Computed values

We ran RPBE//rev-vdW-DF2 on the reaction RuO(OH)* → RuO* + OH* on Ru(0001) and found that its transition-state energy relative to the adsorbed reactant is 0.74 eV.
When an O atom (bonded to 3 In and 1 Ga; 2.61 Å from the defect) at interstitial H (charge -1; as a hydroxyl; nearest metals In at 2.5 Å, Zn at 2.6 Å, In at 2.6 Å, Ga at 2.8 Å and Zn at 2.8 Å) in a-InGaZnO<sub>4</sub> model prepared by cooling at 3 K/ps is calculated with HSE06 on r2SCAN geometries (remark: such values missed their lab check; a learned potential made the glass; it may ionize in a larger cell; metals trap two of the electrons, and in HSE06 such forms are almost never as stable as charge +1), the ¹⁷O C_Q is -1.90 MHz.
When dicarbonyl(methylcyclopentadienyl)(nitrosyl)molybdenum adsorbed on a full inhibitor layer of acetylacetone (enol) (bound by Hacac + OH* → C5H7O2* + H2O; 3.6 per nm²), less one molecule per cell, on amorphous Al2O3 with 7.2 OH per nm² (1.11 nm² cell) is calculated with ωB97M-V//r2SCAN+rVV10 (remark: not checked against measurements; one patch of a glass that a learned potential made; the slab has a lower form), the molecular ΔE<sub>ads</sub> (negative for binding) is -0.74 eV.
We ran RPBE on CaZn5 (P6/mmm) (remark: not checked against measurements) and found that its specific Sharvin conductance, (0001) plane is 0.586 ×10¹⁵ S/m², its specific Sharvin conductance, (10-10) plane is 0.555 ×10¹⁵ S/m², its specific Sharvin conductance, (11-20) plane is 0.582 ×10¹⁵ S/m², its specific Sharvin conductance, (10-11) plane is 0.653 ×10¹⁵ S/m² and its orientation-averaged ballistic conductance per unit area is 0.619 ×10¹⁵ S/m².
We ran r2SCAN on a Ga atom (bonded to 5 O at 1.84 to 2.10 Å) in amorphous indium gallium zinc oxide with an atomic ratio of In:Ga:Zn = 3:1:2 (defect-free, quenched sample 2) (remark: such values missed their lab check; a learned potential made the glass) and found that its nuclear quadrupole coupling constant C_Q of ⁷¹Ga is 12.1 MHz and its EFG tensor asymmetry is 0.71.
When the beryllium–bismuth neutral-atom pair in isolation (lowest electronic state found, head-on collision, by centre-of-mass energy) is calculated with scalar-relativistic Hartree-Fock (remark: not checked against measurements; lacks spin-orbit coupling, which matters here), the closest-approach distance at 1 eV is 1.984 Å, the closest-approach distance at 3 eV is 1.798 Å, the closest-approach distance at 10 eV is 1.484 Å, the closest-approach distance at 30 eV is 1.168 Å and the closest-approach distance at 100 eV is 0.862 Å.
We ran r2SCAN + transition-state theory with a kT/h prefactor on near-interfacial V_O in an amorphous SiO<sub>2</sub>/InGaZnO<sub>4</sub> bilayer, both layers amorphous (0.8 Å into the amorphous InGaZnO4 from interface 1, total charge +1, reaction: H in the O vacancy → the vacancy + H on a nearby anion) (remark: one path at one site in one model; not checked against measurements) and found that its log10 of the forward rate constant (s⁻¹) from the ZPE-corrected barrier at 125 °C is -12.5 and its log10 of the forward rate constant (s⁻¹) from the ZPE-corrected barrier at 400 °C is -1.9.
When a titanium-for-boron substitution (TiB) in zinc-blende BP (charge +1, Ti relaxed off the site, no free-carrier scattering, 1e20 defects/cm³) is calculated with PBEsol (partly with r2SCAN force constants) + T-matrix and Boltzmann transport (remark: the same calculation in r2SCAN missed its lab check on dopants that give free carriers; from a small supercell, whose images affect the defect strongly), the LTC at 300 K with the defect modelled solely by its mass difference ΔM is 234 W/mK and the lattice thermal conductivity at 300 K with defect scattering from force-constant changes only is 184 W/mK.
We ran PBE0-D3(BJ) on the gas-phase reaction RuBr3 + SiH4 → RuHBr2 + SiH3Br (remark: not checked against measurements; oxidative addition wasn't searched) and found that its one-step barrier height in enthalpy at 298 K with respect to the free reactants is -11.4 kJ/mol and its single-step activation entropy from isolated reactants at T = 298 K, p = 1 bar is -146 J/(mol K).
When the gas-phase ion-pair dissociation e⁻ + InClI<sub>2</sub> → InI<sub>2</sub>⁺ + Cl⁻ + e⁻ is calculated with ωB97M-V//ωB97X-D3(BJ) (remark: not checked against measurements), the 0 K thermochemical limit for the reaction is 7.44 eV.
When TiO<sub>2</sub> in the rutile structure with Ge occupying 5 of the Ti sites in 8 formula units (one quasi-random cell, stress-free, space group Immm) is calculated with r2SCAN+rVV10 (remark: not checked against measurements), the mean Ge–X distance (X = bonded atom) is 1.899 Å, the smallest nearest-neighbor distance around Ge is 1.872 Å, the Ge-site ECoN is 6, the maximum Ge displacement from the ideal position is 0.04 Å, the mean Ti–X distance (X = bonded atom) is 1.940 Å and the smallest nearest-neighbor distance around Ti is 1.912 Å.
When ZrB2 (P6/mmm) (AlB2-type structure, in shear on (10-10) along [-12-10], other stresses relaxed) is calculated with r2SCAN, the length of the most stretched B–B bond at 17.5% shear strain is 2.141 Å, the length of the most stretched B–B bond at 19.2% shear strain is 2.231 Å and the length of the most stretched B–B bond at 21% shear strain is 2.353 Å.
When a lone Mo adatom on the Ti-alloyed Cu(100) surface, with Ti in 25% of top-layer sites is calculated with transition-state theory on PBEsol (remark: not checked against measurements; the search for paths was incomplete; the adatom is metastable, as it's lower once it enters or rearranges the surface; a saddle lies slightly off the traced path; the added element's arrangement is assumed; the prefactor is assumed, and may be tenfold off), the rate per path of the adatom exchange mechanism with a surface-layer atom at 25 °C is 3.3e+09 s⁻¹, the rate per path of the adatom exchange mechanism with a surface-layer atom at 100 °C is 1.9e+10 s⁻¹, the rate per path of the adatom exchange mechanism with a surface-layer atom at 250 °C is 1.5e+11 s⁻¹ and the rate per path of the adatom exchange mechanism with a surface-layer atom at 400 °C is 4.9e+11 s⁻¹.
When the aqueous equilibrium HCl ⇌ Cl⁻ + H⁺ is calculated with r2SCAN-D4/SMD//B3LYP-D4 with no outer waters and a literature proton hydration energy (remark: the same calculation in ωB97M-V/SMD missed its lab check; the method's mean absolute error on like measurements is 3.4 log units), the pK_a at 25 °C is 0.1.
We ran PBEsol on randomly placed interstitial N atoms in MoSi2 (I4/mmm) (12.2 per 100 lattice sites) (remark: not fully relaxed) and found that its crystal density is 6.05 g/cm3 and its volume change relative to the perfect crystal with the same number of lattice sites (uncertainty at least 0.5 percentage points) is 8.5 %.
When the gas-phase reaction Pd(MeCp)(allyl) → Pd(allyl) + MeCp is calculated with CCSD(T)//PBE0-D3(BJ) (remark: not checked against measurements), the DH_298 (bond dissociation enthalpy) is 341.0 kJ/mol.
When an O atom (bonded to 3 In and 1 Zn; 2.59 Å from the defect) at an O vacancy holding two H (charge 0; as two H on metals; the missing O was bonded to 3 In and 1 Ga; nearest metals Ga at 1.9 Å, In at 2.3 Å, In at 2.6 Å, In at 2.6 Å and Ga at 3.3 Å) in amorphous In-Ga-Zn oxide (In:Ga:Zn = 2:1:2) is calculated with HSE06 on r2SCAN geometries (remark: such values missed their lab check; a learned potential made the glass), the ¹⁷O C_Q is -1.86 MHz.
We ran ωB97M-V/C-PCM//B3LYP-D4 with no outer waters on the reaction [Cu(H<sub>2</sub>O)<sub>6</sub>]²⁺ + C<sub>4</sub>H<sub>5</sub>NO<sub>4</sub>²⁻ ⇌ [Cu(C<sub>4</sub>H<sub>5</sub>NO<sub>4</sub>)(H<sub>2</sub>O)<sub>3</sub>] + 3 H<sub>2</sub>O in aqueous solution (ligand, in any protonation state: iminodiacetate) (remark: the same calculation in ωB97M-V/SMD missed its lab check) and found that its log₁₀ K<sub>bind</sub> (25 °C) is 35.8.
When the reaction CH3O* → CH3* + O* on Si-terminated MnP-type RhSi(011) (axes b < a < c) is calculated with harmonic transition-state theory on r2SCAN+rVV10//rev-vdW-DF2 (remark: the same calculation in rev-vdW-DF2 missed its lab check on barriers), the log10 of the forward rate constant in s⁻¹ at 200 °C is -12.5, the log10 of the forward rate constant in s⁻¹ at 300 °C is -8.1, the log10 of the forward rate constant in s⁻¹ at 400 °C is -5.1 and the log10(k<sub>rev</sub>/s⁻¹) at 300 °C, per site at unit coverages is -7.4.
When the gas-phase DEA channel C<sub>2</sub>H<sub>5</sub>Cl + e⁻ → CH<sub>2</sub>Cl⁻ + CH<sub>3</sub> (parent molecule: chloroethane) is calculated with CCSD(T)//ωB97X-D3(BJ) (remark: not checked against measurements), the 0 K thermochemical limit for the reaction is 3.10 eV.
We ran ωB97M-V//ωB97X-D3(BJ) on gaseous Rh(CO)(PF3)⁺ (singlet, cation of: carbonyl(trifluorophosphine)rhodium) and found that its E(triplet) − E(singlet) is 0.19 eV.
When a carbon–oxygen defect pair (CSi–ON) in β-Si<sub>3</sub>N<sub>4</sub> (charge 0, spin 1/2, on the N site with 3 Si at a mean 1.73 Å, about Cs symmetry, nucleus: N with 1 C at 1.46 Å and 2 Si at 1.76 to 1.78 Å, 1.46 Å from the atom with the most spin, mean of 2 alike) is calculated with r2SCAN on HSE06 geometries (remark: the sign means little, as η is near 1), the C<sub>Q</sub>(¹⁴N) is -3.53 MHz.
We ran RPBE//rev-vdW-DF2 on SiHF adsorbed on Si-terminated Mo3Si(110) (remark: the same calculation in rev-vdW-DF2 missed its lab check; some starts fell apart, so it may be short-lived) and found that its formation energy relative to HF(g), SiH<sub>4</sub>(g) and H<sub>2</sub>(g) is -1.53 eV.
When an O vacancy with added N near the interface of amorphous HfO2 on amorphous In3GaZn2O8 (2.9 Å into the amorphous In3GaZn2O8 from interface 1) is calculated with HISS (remark: one site in one model; includes a wider rearrangement of the stack; a lower structure may be missing; its depth differs with its charge; not checked against measurements), the binding energy of N relative to a free N atom (positive if bound), Fermi level at the VBM of amorphous In<sub>3</sub>GaZn<sub>2</sub>O<sub>8</sub> is 4.68 eV.